| compound | space group | theory | result |
|---|---|---|---|
| CrIrGa intermetallic | P-62m, No. 189 | DFT (r2SCAN) | volume per atom 14.2 Å³ per atom |
| ordered In0.5Al0.5BO3 | C2, No. 5 | DFT (r2SCAN) | computed minimum direct energy gap 3.28 eV |